Computed values

compound  symmetry  case  functional  remark  result
GeTa2O6  Cc  O vacancy, site 4a at 0.42 0.42 0.08  DFT-HSE06  -  transition level above valence band (+2/+1) 2.29 eV; transition level below conduction band (+2/+1) 1.01 eV; transition level above valence band (+1/0) 2.33 eV; transition level below conduction band (+1/0) 0.97 eV
elemental silicon-I  -  substitutional Zn paired with substitutional As (Zn_Si–As_Si)  DFT-HSE06  -  binding energy (positive if they attract) (Fermi level at the valence band's top) 0.71 eV; binding energy (positive if they attract) (Fermi level at mid-gap) 1.27 eV; binding energy (positive if they attract) (Fermi level at the conduction band's bottom) 1.32 eV; binding energy (positive if they attract) (between neutral defects) 1.84 eV
Sc4Pt3Zn intermetallic  No. 166  (0001)-oriented surface, top layer a half-occupied layer of Zn, then Sc  DFT-r2SCAN  -  work function 3.29 eV
bixbyite diindium trioxide  No. 206  In-site Zr paired with In-site Si (Zr_In–Si_In)  PBE0  -  binding energy (positive if they attract) (Si_In(+1) + Zr_In(+1) → Si_In–Zr_In(+2)) -0.03 eV
alpha-quartz silicon(IV) oxide  -  Si-site Mg paired with Si-site C (Mg_Si–C_Si)  DFT-HSE06  the host may rearrange around C_Si–Mg_Si(+1); C_Si–Mg_Si can rearrange into a lower defect; the host may rearrange around Mg_Si(+1); a lower state of Mg_Si(+1) may be missing  binding energy (positive if they attract) (C_Si(0) + Mg_Si(+1) → C_Si–Mg_Si(+1)) 1.59 eV
strontium niobium molybdenum oxide (Sr2NbMoO6)  No. 12  (11-1)-oriented surface, top layer Sr2O2, then O, from the bulk band edges  r2SCAN+U  -  electron affinity 0.84 eV
cubic zirconium tungstate  No. 198  O-site F (F_O), Wyckoff position 4a (0.48, 0.48, 0.48)  r2SCAN with HSE06 band edges  -  zero phonon line (hole capture at charge 0) 4.06 eV; relaxation energy (hole capture at charge 0) 0.74 eV; mean phonon energy (hole capture at charge 0) 103 meV; lower bound on the Huang Rhys factor (hole capture at charge 0) 7.2; classical barrier to nonradiative capture (hole capture at charge 0) 3.72 eV; emission peak if radiative (hole capture at charge 0) 3.32 eV
WMo2Te2Se4  No. 156  missing Se atom (V_Se), under growth conditions most conducive to the defect, on the 1a site at (0, 0, 0.39)  r2SCAN+rVV10 with HSE06 band edges  -  formation energy with Fermi level at valence band top (charge 0) 2.39 eV; formation energy with Fermi level at valence band top (charge -1) 2.94 eV; formation energy with Fermi level at valence band top (charge -2) 4.03 eV
ordered Hg0.5Zn0.5S  No. 115  antisite S on the Zn sublattice (S_Zn)  DFT-HSE06  -  transition level above valence band (+2/+1) 0.07 eV; transition level below conduction band (+2/+1) 1.47 eV; transition level above valence band (+1/0) 0.63 eV; transition level below conduction band (+1/0) 0.91 eV
titanium gallium nitride (Ti3GaN)  No. 63  (130)-oriented surface, top layer Ga, then 3 Ti  DFT-r2SCAN  -  outer atoms move out from slab middle (Ga) 0.03 Å
calcium scandium titanium oxide (CaSc2TiO6)  No. 146  (11-20)-oriented surface, top layer O, then O and O, from the bulk band edges  DFT-r2SCAN  -  electron affinity 2.93 eV
K2S3 (dipotassium trisulfide)  No. 36  (110)-oriented surface, top layer K, then S and S, from the bulk band edges  r2SCAN+rVV10  -  electron affinity 2.46 eV
Nb2P4O15  No. 4  O-site Cl (Cl_O), Wyckoff position 2a (0.16, 0.21, 0.32)  DFT-HSE06  further charges may be stable  transition level above valence band (+1/0) 3.64 eV; transition level below conduction band (+1/0) 1.70 eV
La2Co3NiP4  P-4m2  (001) surface, ending in half a plane of P over CoNi  DFT-r2SCAN  -  work function 4.69 eV
TaRhTe4  Pmn21  -  r2SCAN+rVV10  -  shortest contact between layers 3.83 Å
laurionite-type lead hydroxide iodide  -  missing Pb atom (V_Pb)  r2SCAN with HSE06 band edges  -  transition level above valence band (+2/0) 0.45 eV; transition level below conduction band (+2/0) 3.24 eV; transition level above valence band (-1/-2) 0.83 eV; transition level below conduction band (-1/-2) 2.86 eV